DFT results

We ran r²SCAN on r²SCAN+rVV10 geometries on a surface O atom (bonded to 3 Zn; 2.8 Å below the adsorbate-free surface's top heavy atom; one of 2 alike) beside reacted SiHCl3 (split into Cl2HSi (on O) and Cl (on Zn)) on wurtzite ZnO(10-10) fluorinated to 11.9 F/nm² (at a coverage of 0.75/nm²) (remark: the surface is metastable, as it has a lower form; other products may be lower) and found that its Bader effective charge of oxygen in the ground state is -1.25 e, its net Bader charge of the core-ionized oxygen atom, core-hole charge included is -0.77 e and its spread of initial-state O 1s binding-energy shifts over like sites (maximum minus minimum) is 0.22 eV.

When a surface O atom (bonded to 2 Ga, and to Si of the adsorbate; level with the adsorbate-free surface's top heavy atom) beside reacted SiH2I2 (split into SiH2 (on O) and 2 × I (on Ga)) on clean β-Ga2O3(010) slab (at a coverage of 0.73/nm²) is calculated with r²SCAN on r²SCAN+rVV10 geometries (remark: the surface is metastable, as it has a lower form; other products may be lower), the Bader effective charge of oxygen in the ground state is -1.46 e and the net Bader charge of the core-ionized oxygen atom, core-hole charge included is -0.88 e.

We ran r²SCAN on r²SCAN+rVV10 geometries on a surface O atom (bonded to H and 2 La, and to Zr of the adsorbate; donating an H bond to O; 0.1 Å below the adsorbate-free surface's top heavy atom) beside the adsorbed product of the step O-H* + O-Zr(C5H5)(NMe2)2* → (O)2Zr(C5H5)(NMe2)* + HNMe2 (earlier: ZrCp(NMe2)3 binds at O-H and loses NMe2 as HNMe2) on hydroxyl-covered hexagonal La2O3(0001) bearing 10.0 OH groups per square nanometer (at a coverage of 0.83/nm²) (remark: one of several forms of this termination; the surface is metastable, as it has a lower form; the product may have lower forms; a little less sure, as it converged slowly) and found that its net Bader charge of the core-ionized oxygen atom, core-hole charge included is -0.89 e.

We ran r²SCAN on r²SCAN+rVV10 geometries on an O atom (bonded to 2 Si of the surface) of adsorbed atomic O on amorphous Si3N4 surface with F and NH densities of 4.3 and 4.3 nm⁻², respectively (at a coverage of 0.86/nm²) (remark: one small patch, and a learned potential made the glass; the surface is metastable, as it has a lower form; a bond of the surface opens) and found that its Bader effective charge of oxygen in the ground state is -1.63 e, its net Bader charge of the core-ionized oxygen atom, core-hole charge included is -0.92 e and its extra electrons in the adsorbate's Bader volumes with the core hole relative to the ground state (overestimate of charge transfer) is 0.29.